{"formula": "NbSnSe₄", "sg": "C2/m, monoclinic", "xc": "r²SCAN+D3(BJ)", "calculated band gap [eV]": 0.00}
{"formula": "InHBr", "sg": "C2/m, monoclinic", "case": "(001) face, 13.4 Å slab", "xc": "HSE06 hybrid DFT", "calculated band gap [eV]": 2.93}
{"formula": "Ru₂B₃C", "sg": "Fmm2, orthorhombic", "xc": "DFT (PBEsol)", "calculated band gap [eV]": 0.00}
{"formula": "Ag₃Sn", "sg": "P6₃/mmc, hexagonal", "case": "(0001) face, 4.7 Å slab", "xc": "r2SCAN meta-GGA", "calculated band gap [eV]": 0.00, "experiment": "bulk Ag3Sn (Pmmn): band gap = 0 eV (a metal, no gap)"}
{"formula": "Sn2InSbTe5", "sg": "P21", "xc": "HISS+SOC", "remark": "doubtful: the k-points may have missed a band edge, or a crossing of bands", "calculated band gap [eV]": 1.13}
{"formula": "NaYTl2Cl6", "sg": "R-3", "case": "(11-20) surface, 11.3 Å film", "xc": "HSE06 hybrid DFT", "calculated band gap [eV]": 4.77}
{"formula": "V₄AgTe₈", "sg": "F4̄3m, cubic", "case": "(001) face, 5.4 Å slab", "xc": "DFT-LDA", "calculated band gap [eV]": 0.00}
{"formula": "Cs2Sr4BiSbO10", "sg": "C2/m", "xc": "GW (G0W0 from r²SCAN)", "calculated band gap [eV]": 3.53}
{"formula": "SrNi₂Ge₂", "sg": "I4/mmm, tetragonal", "case": "(101) face, 11.5 Å slab", "xc": "DFT (PBEsol)", "calculated band gap [eV]": 0.00, "experiment": "bulk SrNi2Ge2 (ThCr2Si2 type, I4/mmm): band gap = 0 eV (a metal, no gap)"}
{"formula": "BaZnSe2", "sg": "P42/m", "case": "(101) surface, 12.8 Å film", "xc": "HSE03+SOC", "calculated band gap [eV]": 2.70}
{"formula": "HfGeO₄ (hafnium germanate)", "sg": "P4̄2₁m, tetragonal", "case": "(100) face, 11.6 Å slab", "xc": "HISS", "calculated band gap [eV]": 5.84}
{"formula": "Y2C electride", "sg": "R-3m", "case": "(11-20) surface, 5.3 Å film", "xc": "DFT-LDA", "calculated band gap [eV]": 0.00, "experiment": "bulk Y2C (R-3m): band gap = 0 eV (metallic, no gap)"}
{"formula": "Cr₄Fe₅", "sg": "I4/mmm, tetragonal", "xc": "mBEEF", "calculated band gap [eV]": 0.00}
{"formula": "WCr₅", "sg": "C2/m, monoclinic", "case": "(100) face, 8.6 Å slab", "xc": "HSE06 hybrid DFT", "calculated band gap [eV]": 0.00}
{"formula": "Sn₃PtS₈", "sg": "R3̄m, rhombohedral", "case": "atomically thin sheet, 1 monolayer", "xc": "HSE06+D3", "calculated band gap [eV]": 2.46}
{"formula": "Al₂O₃ (alumina)", "sg": "P2₁/c, monoclinic", "case": "(001) face, 10.1 Å slab", "xc": "r2SCAN meta-GGA", "calculated band gap [eV]": 3.19, "experiment": "bulk Al2O3 (α, R-3c): band gap = 8.7 eV (single crystal)"}